Simulation summary

1. Nb5Te4 [I4/m, No. 87], lutetium replacing niobium (7-fold site), 1 in every 15 substituted: r²SCAN (remark: doubtful: the cells may differ in a second way, such as a distortion that only some of them made, so their differences needn't come from the stated change) lattice constant c 4.108 Å, mean distance from the doped site to its 7 nearest neighbours 3.022 Å, change in volume per atom 9.575 %
2. Pd3Bi3Sb [R-3], As substituting for Bi, 1 in 12: GGA-PBEsol lattice constant c 16.59 Å, mean distance from the doped site to its 5 nearest neighbours 2.573 Å, change in volume per atom -1.534 %